Sc6OsZn5 (#65) by DFT-r2SCAN -> interband ε2 (0.5 eV) 48, interband ε2 (0.75 eV) 19, interband ε2 (1 eV) 10, interband ε2 (1.25 eV) 8.6, interband ε2 (1.5 eV) 11, interband ε2 (2 eV) 17
Ni6Zn2CN (#123) by DFT-r2SCAN -> field gradient Vzz (Zn) -0.03 ×10²¹ V/m², field gradient Vzz (C) -0.29 ×10²¹ V/m², field gradient's asymmetry (C) 0.00, field gradient Vzz (N) 0.44 ×10²¹ V/m², field gradient's asymmetry (N) 0.00, quadrupole coupling size (N) 0.217 MHz
MgCrF4 (C2/c) by r2SCAN+U -> energy above hull 40 meV/atom, density 3.56 g/cm³
Ca3Ag8Zn (#160) by DFT-r2SCAN -> mean Bader charge (Ca) 1.38 e, mean Bader charge (Ag) -0.50 e, mean Bader charge (Zn) -0.15 e
Zr4Co2In4Sn (#10) by DFT-r2SCAN -> shear modulus 62.3 GPa, Young's modulus 155 GPa, Poisson ratio 0.24, density 7.88 g/cm³, hydrostatic bulk modulus 101 GPa, universal anisotropy index 0.13
Y3NiPd2 (P4/mmm) by DFT-r2SCAN -> volume 20.7 Å³ per atom
Na3CoPd3O8 (#12) by r2SCAN+U -> energy above hull 62 meV/atom, density 5.47 g/cm³
YGaI4 (#12) by DFT-HSE06 -> theoretical least direct gap 1.84 eV, theoretical band gap with spin-orbit coupling 1.75 eV, theoretical least direct gap with spin-orbit coupling 1.77 eV